Simulation summary

At the DFT (r2SCAN) level, polar orthorhombic ZrO2 (space group 29) with cation-site Gd at 12.5% and compensating O vacancies on 3.12% of the O sublattice (ε_biax = +2%, (111) film, one Zr28Gd4O62 SQS, monodomain, axes: 1 long, 3 along P (P = 0 in fluorite)) (remark: not checked against measurements; the polar phase is strongly distorted; a more distorted form of the stress-free polar phase is lower) shows a piezoelectric stress coefficient e31 of -2.08 C/m², a piezoelectric stress coefficient e32 of -2.19 C/m², a piezoelectric stress coefficient e15 of -0.15 C/m² and a piezoelectric stress coefficient e24 of 0.95 C/m². According to PBEsol on r2SCAN geometries, Ir on Sc's site in Al3Sc [Pm-3m] (rich limits set by the pure elements or spontaneous vacancies, ignoring other compounds) (remark: not checked against measurements) has an E_sol(Ir), Al-rich, μ_Ir = E_bulk(Ir) of -0.40 eV and an E_sol(Ir), Sc-rich, μ_Ir = E_bulk(Ir) of 1.49 eV. According to DFT (r2SCAN), TiNi2Cu [Pmmn] (with the a axis shorter than b) (remark: not checked against measurements) has a PDOS_Ti-s(EF)/ΣPDOS(EF) of 2 %, a Ti-p fraction of the projected DOS at the Fermi energy of 1 %, a Ti d-state weight in the summed PDOS at EF of 36 %, a PDOS_Ni-s(EF)/ΣPDOS(EF) of 6 %, a Ni-p fraction of the projected DOS at the Fermi energy of 6 % and a Ni d-state weight in the summed PDOS at EF of 35 %. At the HSE06-D3(BJ)//r2SCAN+rVV10 level, the ligand transfer F* + Si(CH3)4 → CH3* + SiF(CH3)3, which hands CH3 to a top Al atom (originally bonded to 2 O and 2 F) on fluorinated α-Al2O3 (0001) surface with an F coverage of 10.2 nm⁻² (1.37 nm² surface cell) (remark: not checked against measurements; the starting site has a lower form) shows an adsorption energy of the reactant in the initial state, negative when bound of -0.35 eV, a ΔEr from isolated reactants to desorbed products of 0.01 eV, a ΔE_rxn (separated reactants → adsorbed products, before desorption) of -0.74 eV and a desorption energy (E_des) of the gas-phase product of 0.75 eV. At the HSE06 ΔSCF on r2SCAN+rVV10 geometries level, a C atom (in C12H33HfN4; bonded to 2 H, N and C; C-N 1.48 Å, C-C 1.52 Å) of reacted Hf(NEtMe)4 (turned into C12H33HfN4 (with H from the slab, on O)) on SiO2 (amorphous, 4.1 surface OH per nm²) (areal coverage of 0.69 per square nanometer) (remark: its lab check passed, but had no case like this; one small patch, and a learned potential made the glass; the surface is metastable, as it has a lower form; other products may be lower) shows a C 1s binding energy (referenced to the vacuum level of the adsorbate-free surface, calibrated to one measured line) of 290.91 eV. At the r2SCAN+rVV10 level, Sb_Se defect in a free-standing InSe monolayer (remark: such values missed their lab check) shows a transition level ε(+/0) measured from the VBM of -0.09 eV, a transition level ε(+/0) measured down from the CBM of 2.16 eV, an absolute (+1/0) transition level (vacuum level = 0) of -6.36 eV, a transition level ε(0/-) measured from the VBM of 0.88 eV, a transition level ε(0/-) measured down from the CBM of 1.19 eV and an absolute (0/-1) transition level (vacuum level = 0) of -5.39 eV. According to DFT (r2SCAN), Pu2C3-type Y2C3 (at the r2SCAN equilibrium geometry) has a ρ₀λ figure of merit in the constant-mean-free-path approximation of 55.1 ×10⁻¹⁶ Ω m². According to PBEsol on rescaled r2SCAN geometries, a substrate-free layer, 0.92 nm thick, parallel to the (111) plane of AlTi [P4/mmm] (4-atomic-layer film at 300 K, current flow parallel to [1-10], indexed in the four-atom cell setting) (remark: not checked against measurements; functionals differ widely on its moments) has a Sharvin conductance per width GSh/W at a Fermi-level offset of -0.2 eV of 8.65 G₀/nm, a Sharvin conductance per width GSh/W at a Fermi-level offset of -0.1 eV of 8.45 G₀/nm, a Sharvin conductance per width GSh/W at a Fermi-level offset of +0.1 eV of 7.02 G₀/nm and a Sharvin conductance per width GSh/W at a Fermi-level offset of +0.2 eV of 6.94 G₀/nm. At the dielectric-dependent range-separated hybrid r2SCAN level, In_Sn point defect in suspended monolayer 1T-SnS2 (remark: the defect holds the carrier little better than the perfect sheet does; the same atoms are lower as another defect; such values missed their lab check) shows a transition level ε(2+/+) measured from the VBM of 0.25 eV, a transition level ε(2+/+) measured down from the CBM of 3.34 eV and an absolute (+2/+1) transition level (vacuum level = 0) of -7.78 eV. According to r2SCAN+rVV10, the reaction Ti-O + H2O → Ti-OH + H-O of one molecule with one Ti-O bond in TiSi2O6 with an amorphous structure (site-averaged over 3 representative bonds) (remark: barely checked against measurements; a learned potential made the glass; probably about 0.2 eV too low, to judge by coupled cluster on molecules; the search is unsure in glasses with a metal; at some sites the attacked bond doesn't fully break; at some sites a higher saddle may lie on the way) has a transition-state energy relative to the gas-phase molecule and pristine glass of 0.37 eV. At the B2GP-PLYP-D3(BJ)//ωB97X-D3(BJ) level, the gas-phase dissociative electron attachment e⁻ + InH2(hmds) → InH(hmds) + H⁻ (hmds: bis(trimethylsilyl)amido) (remark: not checked against measurements) shows a minimum energy thermochemically required for the reaction at 0 K of 2.36 eV. At the BEEF-vdW on rescaled rev-vdW-DF2 geometries level, Mo_Cu in Cu(100) (site depth 5.4 Å) (remark: the same calculation in rev-vdW-DF2 missed its lab check on pure metals) shows a substitution energy of Mo for Cu relative to bulk Mo and bulk Cu of 1.74 eV. According to B2GP-PLYP-D3(BJ)//ωB97X-D3(BJ), the gas-phase ion-pair formation e⁻ + HfCl2(NMe2)2 → HfCl(NMe2)2⁺ + Cl⁻ + e⁻ (remark: not checked against measurements) has a minimum energy thermochemically required for the reaction at 0 K of 7.93 eV. At the B2GP-PLYP-D3(BJ)//ωB97X-D3(BJ) level, gaseous Ni(CO)3(OH2) (name: aquatricarbonylnickel) (remark: not checked against measurements) shows a VEA of 0.01 eV. At the RPBE//rev-vdW-DF2 level, the reaction Ta(N(CH3)2)5* → Ta(CH3NCH2)(N(CH3)2)4* + H* on Al-terminated Al3Ta(110) (remark: this method puts whole depositions too far uphill) shows an energy of reaction with all species adsorbed separately of 0.66 eV. According to r2SCAN ΔSCF on r2SCAN+rVV10 geometries, an Al atom (bonded to 3 C) of gaseous triethylaluminium (AlEt3) (molecule in isolation) (remark: its lab check passed, but lacked some of these elements; its calibration, in a metal, may not carry over) has an Al 2p3/2 ionization potential (IP, relative to vacuum, aligned to one experimental line) of 78.90 eV.